Simulation summary

The (100) facet of ScZr2Ni2 [P4/mbm] (7.3 Å thick) was studied in HSE06, where its density of states within about 0.2 eV of the Fermi energy equals 0.632 states/eV per atom.

Within r2SCAN, MnFe2Ni2 [P4/mmm] is found to have a total magnetic moment per atom of 2.16 μ_B/atom.

Within PBEsol, Nb4AuZnC2 [P-6m2] is found to have a density of states within about 0.4 eV of the Fermi energy of 0.477 states/eV per atom.

Within mTASK, Zr4AlFe15Au4 [R3m] is found to have a density of states within about 0.4 eV of the Fermi energy of 0.650 states/eV per atom, a spin polarization near the Fermi level of -37.49 % and a maximum local spin moment of 2.805 μ_B.

chalcopyrite zinc germanium arsenide [I-42d] was studied in LDA, where its calculated energy gap between occupied and unoccupied states equals 0.037 eV.

NiSnO3 [R3c] was studied in HSE12s, where its calculated largest energy gap near the Fermi level equals 3.548 eV, its calculated energy gap between occupied and unoccupied states equals 3.548 eV and its maximum local spin moment equals 1.763 μ_B.

Within PBEsol, the (110) facet of TaNbMoMn [F-43m] (8.8 Å thick) is found to have a vacuum work function of 4.63 eV.

Cu2B2S2TeSe [C2] was studied in PBEsol, where its enthalpy of formation equals -0.16 eV atom⁻¹.

YAlGeO5 [Pbam] was studied in r2SCAN+D3(BJ), where its enthalpy of formation equals -3.07 eV atom⁻¹.

Within HSE06, the (010) facet of IrGaGe2 [Cmcm] (12.8 Å thick) is found to have a vacuum work function of 4.62 eV.

The point defect F_O (next to 1 Ir) in Ba2IrO4 [I4/mmm] (1/20 substitution) was studied in HSE06, where its substitutional energy equals -2.13 eV.

The point defect In_Zn (next to 4 Ta and 8 Zn) in TaCuZn2 [P4mm] (1/16 substitution) was studied in PET-OMAD-S (machine-learned potential), where its substitutional energy equals 0.52 eV.

Within r2SCAN+SOC, the point defect Vac_Hg⁰ in ordered Cd0.5Hg0.5S0.5Te0.5 [I2_12_12_1] (supercell size: 32 atoms, reference: pure elements) (remark: doubtful: it includes the strain energy of another functional's geometry) is found to have a defect formation enthalpy ΔHf of 1.93 eV.

Within PBEsol, the point defect Ag_Pt in IrCo2Pt [P4/nmm] (1/8 substitution) is found to have a density of states within about 0.4 eV of the Fermi energy of 1.403 states/eV per atom, a spin polarization near the Fermi level of -13.29 %, a net spin magnetic moment per cell of 27.1 μ_B and a maximum local spin moment of 1.699 μ_B.

Within r2SCAN, the (001) facet of Cu2RhSe4 [P2/m] (17.1 Å thick) is found to have a calculated electronic band gap of 0.00 eV.

Within r2SCAN, the point defect P_O in NbO (niobium monoxide) [Pm-3m] (P doping level: 8.33%) is found to have an a of 4.281 angstrom, a mean dopant–neighbour distance over the 4 closest atoms of 2.309 angstrom and a per-atom volume change ΔV/V0 of 4.529 %.

The point defect Bi_Y⁰ (11-fold site) in Y6CuBi2 [P31m] (supercell size: 27 atoms, reference: pure elements) was studied in PET-OMat-S (machine-learned potential), where its defect formation enthalpy ΔHf equals 0.36 eV.

The point defect H_i⁰ in K2GeCl6 [I4/m] (36-site supercell) was studied in optPBE-vdW (remark: doubtful: the moment doesn't fit the electron count, so bands are partly filled on this k-mesh), where its net spin magnetic moment per cell equals 0.752 μ_B and its maximum local spin moment equals 0.203 μ_B.

The (110) facet of CoPdNi2 [P4/mmm] (3.6 Å thick) was studied in HSE12s (remark: doubtful: the cells may be in different spin or electronic states, so their differences needn't come from the stated change), where its total magnetic moment per atom equals 1.13 μ_B/atom.

Within r2SCAN, a neutral Te vacancy (next to 3 Cd and 1 Zn) in Cd2SnZn2Te5 [Cm] (30-atom cell) is found to have a calculated largest energy gap near the Fermi level of 0.763 eV and a calculated energy gap between occupied and unoccupied states of 0.763 eV.

Au13Cu3 [Amm2] was studied in r2SCAN+SOC (remark: doubtful), where its density of states within about 0.4 eV of the Fermi energy equals 0.270 states/eV per atom.

The (110) facet of MgMnAu2 [P4/mmm] (11.3 Å thick) was studied in HSE06, where its vacuum work function equals 4.23 eV.

Within r2SCAN, the (110) facet of TaNb2Al9 [C2/m] (10.5 Å thick) is found to have an E_surf of 2.25 J m⁻².

The point defect Al_B in Ba2BO3Br [P-3m1] (1/6 substitution) was studied in GW (G0W0@r2SCAN), where its calculated largest energy gap near the Fermi level equals 4.869 eV and its calculated energy gap between occupied and unoccupied states equals 4.869 eV.

The (101) surface of WRu3Al2 [P4/mmm] (11.4 Å film) was studied in LDA, where its vacuum work function equals 4.19 eV.

Within DD-r2SCANH, V substituting for Re in SrReO3 [C2/m] (1 in 6) is found to have a calculated largest energy gap near the Fermi level of 2.399 eV, a calculated energy gap between occupied and unoccupied states of 2.399 eV, a net spin magnetic moment per cell of 2 μ_B and a maximum local spin moment of 0.665 μ_B.

Within HSE12s, the (110) facet of TaMo8 [I4/mmm] (13.3 Å thick) is found to have a density of states within about 0.2 eV of the Fermi energy of 0.542 states/eV per atom.

The (110) surface of Fr3FeF6 [Fm-3m] (6.8 Å film) was studied in r2SCAN+rVV10, where its valence band maximum below the vacuum level equals 5.46 eV.

Within r2SCAN+SOC, a neutral Br vacancy (site 2 of 3) in La4Br5Cl [C2/m] (30-atom cell, from the pure elements) (remark: doubtful: it includes the strain energy of another functional's geometry) is found to have a defect formation enthalpy ΔHf of 4.25 eV.

Rb2KCu3AsP [R3m] was studied in PBEsol, where its electron effective mass equals 0.45 mₑ.

Within PBEsol, Ga2Al3BAs6 [Cm] is found to have a volume per atom of 21.3 Å³/atom.

The (10-10) facet of EuCdSn [P6_3mc] (12.7 Å thick) was studied in HSE06 (remark: doubtful), where its density of states within about 0.2 eV of the Fermi energy equals 0.310 states/eV per atom.